Calculated properties

CoAl, (110) surface slab, approx. thickness 10 Å, Ga instead of the outermost Al | PBE | mean NN distance 2.443 angstrom | thickness between the outermost atoms 8.426 angstrom | substituent–host nearest-neighbor distance in the film 2.483 angstrom
Li2Ga2SiGe (space group P-4m2) | PBEsol (remark: doubtful) | mean NN distance 2.556 angstrom | average distance d_avg from Si to the 4 nearest atoms 2.547 angstrom
TaVC2 (space group P4/mmm), (110) surface, 8.6 Å film | PBEsol | mean NN distance 2.061 angstrom | vertical distance between the film's topmost and bottommost nuclei 6.580 angstrom | separation of the closest pair of atoms 1.929 angstrom
Ge2N2O (space group Cmc21), (010) surface, 5.8 Å film | PBE | mean NN distance 1.788 angstrom | vertical distance between the film's topmost and bottommost nuclei 4.394 angstrom | separation of the closest pair of atoms 1.754 angstrom
HfW2CrN2 (space group P4mm), (110) surface, thickness t = 4.3 Å | LDA (remark: doubtful) | mean NN distance 2.071 angstrom | vertical distance between the film's topmost and bottommost nuclei 2.319 angstrom | separation of the closest pair of atoms 1.919 angstrom
BaSrF2Cl2 (space group Imma), (110) surface, thickness t = 6.5 Å | PBE | mean NN distance 2.634 angstrom | vertical distance between the film's topmost and bottommost nuclei 5.917 angstrom | separation of the closest pair of atoms 2.321 angstrom
4H-Ag (space group P6_3/mmc), (0001) surface, thickness t = 16.9 Å | PBE | mean NN distance 2.917 angstrom | vertical distance between the film's topmost and bottommost nuclei 14.46 angstrom | separation of the closest pair of atoms 2.917 angstrom
HfSiC2 (space group R3m), (11-20) surface, 8.3 Å film | r²SCAN | mean NN distance 1.927 angstrom | vertical distance between the film's topmost and bottommost nuclei 6.918 angstrom | separation of the closest pair of atoms 1.805 angstrom
β-TaNO (space group P21/c), (001) surface, 10.3 Å film | PBE | mean NN distance 1.977 angstrom | vertical distance between the film's topmost and bottommost nuclei 9.946 angstrom | separation of the closest pair of atoms 1.919 angstrom
InGaSSe (space group R3m), free-standing 2D crystal, 2L | r²SCAN+D3(BJ) | mean NN distance 2.493 angstrom | thickness between the outermost atoms 13.20 angstrom | mean layer spacing 8.306 angstrom
GeZrO4 (space group Cmmm), (100) surface, thickness t = 6.6 Å | PBE | mean NN distance 1.902 angstrom | vertical distance between the film's topmost and bottommost nuclei 6.301 angstrom | separation of the closest pair of atoms 1.786 angstrom
InGaAlAs3 (space group P3m1), (11-20) surface, thickness t = 8.2 Å | r²SCAN | mean NN distance 2.467 angstrom | vertical distance between the film's topmost and bottommost nuclei 7.077 angstrom | separation of the closest pair of atoms 2.419 angstrom
BaCaF4 (space group R-3m), (11-20) surface, thickness t = 4.1 Å | PBEsol | mean NN distance 2.300 angstrom | vertical distance between the film's topmost and bottommost nuclei 2.311 angstrom | separation of the closest pair of atoms 2.247 angstrom
Si3CGe2 (space group Imm2), (100) surface, thickness t = 5.4 Å | PBEsol | mean NN distance 2.058 angstrom | vertical distance between the film's topmost and bottommost nuclei 4.558 angstrom | separation of the closest pair of atoms 1.803 angstrom
Ga2SeS (space group Pmn2_1), (100) surface, thickness t = 7.5 Å | PBEsol | mean NN distance 2.348 angstrom | vertical distance between the film's topmost and bottommost nuclei 6.370 angstrom | separation of the closest pair of atoms 2.230 angstrom
TaN, (11-20) surface slab, approx. thickness 10 Å, W instead of the outermost Ta | PBE | mean NN distance 2.162 angstrom | thickness between the outermost atoms 8.550 angstrom | substituent–host nearest-neighbor distance in the film 2.044 angstrom